First-principles data

[transition-state theory on r2SCAN+rVV10] bare Cu(111), reaction Ru(chd)(CO)3 → Ru(chd)(CO)2* + CO* (Ru(chd)(CO)3 = tricarbonyl(1,3-cyclohexadiene)ruthenium) at a full inhibitor layer of 3-hexyne (bound by hexyne → C6H9* + ½ H2; 2.7 per nm²), 1.48 nm² cell, gas at 10 Pa (remark: not checked against measurements; with estimated vibrations): Arrhenius activation energy of the reaction from the adsorbed state (250 °C) = 1.55 eV, log10 of the prefactor of the reaction from the adsorbed state in s⁻¹ (250 °C) = 12.5, log10 of the rate constant of the reaction from the adsorbed state in s⁻¹ (250 °C) = -2.5, log10 of the reverse rate constant in s⁻¹ (250 °C) = 2.6, log10 of the forward rate per site in s⁻¹, ignoring the reverse reaction (250 °C) = -12.4
[transition-state theory on r2SCAN+rVV10] amorphous HfO₂ surface bearing 6.7 OH groups per nm², reaction O-H* + Hf(NMe2)4 → O-Hf(NMe2)3* + HNMe2 (Hf(NMe2)4 = tetrakis(dimethylamido)hafnium) at a full inhibitor layer of HCOOH (bound by HCOOH + OH* → CHO2* + H2O; 6.7 per nm²), less one molecule per cell,, A = 1.19 nm², P = 10 Pa (remark: not checked against measurements; a lower path may exist; an unconfirmed saddle; one patch of a glass that a learned potential made; other bonds change too; the inhibitors move aside, over an unknown barrier; with estimated vibrations): Arrhenius activation energy of the reaction from the adsorbed state (250 °C) = 0.15 eV, log10 of the prefactor of the reaction from the adsorbed state in s⁻¹ (250 °C) = 13.1, log10 of the rate constant of the reaction from the adsorbed state in s⁻¹ (250 °C) = 11.6, log10 of the reverse rate constant in s⁻¹ (250 °C) = 11.1, log10 of the reaction probability per collision (250 °C) = -0.9
[transition-state theory on optB88-vdW//r2SCAN+rVV10] clean W(110) surface, reaction [C3H5O]* + MoCl5 → Cl* + [C3H5O]MoCl4 at a full inhibitor layer of acetone (bound by acetone → C3H5O* + ½ H2; 4.7 per nm²), A = 1.48 nm², P = 10 Pa (remark: not checked against measurements; each molecule is taken to wait as the bound ion; from a constrained structure, not a true saddle; the adsorbed precursor is ionized, so this holds only at about one per cell; the top may be a constrained point on the way into the layer; with estimated vibrations): Arrhenius activation energy of the reaction from the adsorbed state (400 °C) = 1.47 eV, log10 of the rate constant of the reaction from the adsorbed state in s⁻¹ (400 °C) = 1.2
[transition-state theory on optB88-vdW//r2SCAN+rVV10] clean (100)-oriented TiN surface, reaction [C4H9S]* + SiH3(NSi2H6) → NSi2H6* + [C4H9S]SiH3 at a full inhibitor layer of butanethiol (bound by BuSH → C4H9S* + ½ H2; 5.6 per nm²), A = 1.78 nm², P = 10 Pa (remark: not checked against measurements; from a constrained structure, not a true saddle; the reference layer relaxed to a lower form; with estimated vibrations): Arrhenius activation energy of the reaction from the adsorbed state (250 °C) = 4.78 eV, log10 of the rate constant of the reaction from the adsorbed state in s⁻¹ (250 °C) = -37.6, log10 of the reaction probability per collision (250 °C) = -50.3